DFT (r2SCAN) gives orthorhombic AlGe2Si2As (Imm2, #44) a density of 3.84 g/cm³, an energy above competing phases of 42 meV/atom and a cohesive energy of 4.09 eV/atom. DFT (r2SCAN) gives cubic Au4Be3 (Im-3m, #229) a density of 13.78 g/cm³, a cohesive energy of 3.69 eV/atom and a states at Fermi level of 0.29 per eV per atom. DFT (r2SCAN) gives monoclinic Ag6Mg3Ge4O12 (C2/m, #12) a density of 6.64 g/cm³, an energy above competing phases of 37 meV/atom, a cohesive energy of 4.49 eV/atom and a states at Fermi level of 0.03 per eV per atom. DFT (r2SCAN) gives cubic KWO3 (Pm-3m, #221) a density of 7.45 g/cm³, a cohesive energy of 5.80 eV/atom and a states at Fermi level of 0.197 per eV per atom. DFT (r2SCAN) predicts that NaCa2Ga2N2F (Cmcm) has a density of 3.94 g/cm³, an energy above competing phases of 178 meV/atom, a cohesive energy of 3.88 eV/atom and a states at Fermi level of 0.12 per eV per atom. DFT (r2SCAN) gives HoTaB4 (P6/mmm) a density of 10.55 g/cm³, an energy above competing phases of -82 meV/atom and a states at Fermi level of 0.14 per eV per atom. DFT (r2SCAN) gives Cs2HgCd2Te3S (C2) a density of 5.43 g/cm³, an energy above competing phases of 21 meV/atom and a cohesive energy of 2.35 eV/atom. DFT (r2SCAN) predicts that AgCuIn2S4 (Pc) has a density of 4.81 g/cm³, an energy above competing phases of 6 meV/atom and a cohesive energy of 3.52 eV/atom. r2SCAN+D4 gives orthorhombic Sb2TeS2 (Pnma, #62) a density of 5.19 g/cm³. r2SCAN+rVV10 gives Hf4S7Cl (P3m1) a density of 6.07 g/cm³, an energy above competing phases of 34 meV/atom, a cohesive energy of 5.94 eV/atom and a states at Fermi level of 0.38 per eV per atom. DFT (r2SCAN) gives monoclinic ordered CdSe1.5S0.5 (P2_1, #4) a density of 5.71 g/cm³, an energy above competing phases of 63 meV/atom and a cohesive energy of 2.57 eV/atom. r2SCAN+rVV10 gives cubic ordered Cs0.5K0.5I (Fd-3m, #227) a density of 3.58 g/cm³, an energy above competing phases of 28 meV/atom and a cohesive energy of 2.87 eV/atom.